DFT results

tetragonal Pd8WNb in P4/m by DFT-r2SCAN (remark: doubtful: two programs disagree under PBEsol) → refractive index at 589 nm 4.706
cubic IrTi in Pm-3m, pressure: 8 GPa by DFT-r2SCAN (remark: doubtful: two programs disagree under PBEsol) → refractive index at 589 nm 3.517, extinction coefficient at 193 nm 2.740
monoclinic Sn6S2PoTe3 in C2/m, under uniaxial strain of +2.25% in the [010] direction by SOGGA (remark: doubtful) → refractive index at 589 nm 3.502
tetragonal Ag8V in I4/mmm by DFT-r2SCAN → refractive index at 589 nm 1.456
tetragonal GeMg4O5 in I4/mmm, pressure: 10 GPa by DFT-r2SCAN → refractive index at 589 nm 2.078, refractive index at 193 nm 2.064, extinction coefficient at 193 nm 0.351
cubic VTlBr6 in F-43m by DFT-HSE06 (remark: doubtful: two programs disagree under PBEsol) → refractive index at 589 nm 2.488
tetragonal Ir2TaMg in P4/mmm by DFT-PBEsol (remark: doubtful) → refractive index at 589 nm 4.351, extinction coefficient at 589 nm 2.613, extinction coefficient at 193 nm 2.592
tetragonal Fe2CuNb3 in P4/mmm by DFT-r2SCAN (remark: doubtful: two programs disagree under PBEsol) → refractive index at 589 nm 3.086, extinction coefficient at 589 nm 3.379, extinction coefficient at 193 nm 2.547
tetragonal SnPbAl2Rb2 in P4mm by DFT-r2SCAN → refractive index at 589 nm 4.469, refractive index at 193 nm 0.338, extinction coefficient at 193 nm 1.555
MgCuSTe in P4/mmm, at 4.5 GPa by DFT-PBEsol → refractive index at 589 nm 1.667, extinction coefficient at 589 nm 0.826, refractive index at 193 nm 2.092, extinction coefficient at 193 nm 2.099
tetragonal PtScNS in P4/mmm by mBEEF → refractive index at 589 nm 1.659, refractive index at 193 nm 1.815, extinction coefficient at 193 nm 1.508
hexagonal NiCoRe6 in P-6m2 by DFT-PBEsol (remark: doubtful: two programs disagree under PBEsol) → refractive index at 589 nm 3.371, extinction coefficient at 589 nm 4.485, extinction coefficient at 193 nm 2.942
tetragonal RuW2 in I4/mmm by DFT-r2SCAN → refractive index at 589 nm 2.990, refractive index at 193 nm 1.526
cubic AlMn4Ti in F-43m, -4.5% isotropic strain within the (111) plane by DFT-PBEsol (remark: doubtful: two programs disagree under PBEsol) → refractive index at 589 nm 3.312, extinction coefficient at 589 nm 4.270, extinction coefficient at 193 nm 2.335
cubic AgCo2Nb in Pm-3m by DFT-PBEsol (remark: doubtful: two programs disagree under PBEsol) → refractive index at 589 nm 3.528, extinction coefficient at 193 nm 2.179
orthorhombic MoMg2Se5 in Cmcm, pressure: 15 GPa by DFT-r2SCAN (remark: doubtful) → refractive index at 589 nm 2.507
V2CrC2 in Cmc21 by DFT-PBEsol → refractive index at 589 nm 3.238, refractive index at 193 nm 1.958, extinction coefficient at 193 nm 2.796
Pb3Hg3S2Te4 in P4mm by DFT-PBEsol (remark: doubtful: two programs disagree under PBEsol) → refractive index at 589 nm 3.349, extinction coefficient at 589 nm 3.742
orthorhombic CdPb3Se4 in Amm2, pressure: 4 GPa by DFT-r2SCAN (remark: doubtful) → refractive index at 589 nm 4.943, extinction coefficient at 589 nm 1.734
YAu2SnAl in P4/nmm by MS-B86bl → refractive index at 589 nm 3.171, refractive index at 193 nm 0.991, extinction coefficient at 193 nm 1.853
tetragonal Mo5W4Al in P4/mmm by DFT-PBEsol (remark: doubtful: two programs disagree under PBEsol) → refractive index at 589 nm 3.232, extinction coefficient at 589 nm 3.818, extinction coefficient at 193 nm 2.846
monoclinic SrBaSb2O6 in Cm by DFT-r2SCAN (remark: doubtful: two programs disagree under PBEsol) → refractive index at 589 nm 3.487
Zr4B3C in Pm-3m by DFT-PBEsol (remark: doubtful: two programs disagree under PBEsol) → refractive index at 589 nm 2.453, extinction coefficient at 589 nm 2.584, refractive index at 193 nm 1.583
tetragonal Sn2Ag3Sb in P4/mmm, using the Cu3Sn2Sb cell parameters by DFT-PBEsol (remark: doubtful) → refractive index at 589 nm 2.170